Computed values

AgGaGeSe4 [I-4]
functional: r²SCAN+rVV10
mass density: 5.29 g/cc
energy above the convex hull of competing phases: -6 meV atom⁻¹
cohesion energy: 3.44 eV atom⁻¹
observed: AgGaGeSe4 (tetragonal, I-42d): density = 5.389 g/cm³ (calculated from X-ray cell)

NiRhZnAl [F-43m]
functional: r2SCAN meta-GGA
mass density: 8.42 g/cc
energy above the convex hull of competing phases: 66 meV atom⁻¹
cohesion energy: 4.43 eV atom⁻¹
density of states at the Fermi energy: 0.45 per eV per atom

Rb3CaMgSbO6 [C2]
functional: r2SCAN meta-GGA
mass density: 4.92 g/cc
cohesion energy: 4.23 eV atom⁻¹

LuMg3 [R3m]
functional: r2SCAN meta-GGA
mass density: 4.23 g/cc
energy above the convex hull of competing phases: 20 meV atom⁻¹
cohesion energy: 2.38 eV atom⁻¹
density of states at the Fermi energy: 0.68 per eV per atom

KSiO(BO3) [P321]
functional: r2SCAN meta-GGA
mass density: 2.25 g/cc
energy above the convex hull of competing phases: 111 meV atom⁻¹
cohesion energy: 5.93 eV atom⁻¹

K2BaI4 [Pbam]
functional: r²SCAN+rVV10
mass density: 3.69 g/cc
energy above the convex hull of competing phases: 35 meV atom⁻¹
cohesion energy: 3.24 eV atom⁻¹
observed: K2BaI4 (I-43d): density = 4.12 g/cm³ (Eu2+-doped)

HfZrIr [Pnma]
functional: r2SCAN meta-GGA
mass density: 12.65 g/cc
energy above the convex hull of competing phases: -15 meV atom⁻¹
cohesion energy: 7.20 eV atom⁻¹
density of states at the Fermi energy: 0.72 per eV per atom

Na5Mn6Pd12O36 [P2/m]
functional: r²SCAN+U
mass density: 4.79 g/cc

CrRe3B2 [Cmcm]
functional: r2SCAN meta-GGA
mass density: 15.89 g/cc
energy above the convex hull of competing phases: 33 meV atom⁻¹
cohesion energy: 6.67 eV atom⁻¹
density of states at the Fermi energy: 0.55 per eV per atom

Sc2(CN2)3 [C2/m]
functional: DFT (PBE)
mass density: 2.28 g/cc
energy above the convex hull of competing phases: 7 meV atom⁻¹
cohesion energy: 6.49 eV atom⁻¹

YbO [P63/mmc], non-spin-polarized
functional: r2SCAN meta-GGA
mass density: 11.19 g/cc
cohesion energy: 5.36 eV atom⁻¹
density of states at the Fermi energy: 0.35 per eV per atom

K2PtCl4 [P4/mmm]
functional: r²SCAN+rVV10
mass density: 3.52 g/cc
cohesion energy: 3.50 eV atom⁻¹
observed: density = 3.38 g/cm³ (tetragonal, 298 K)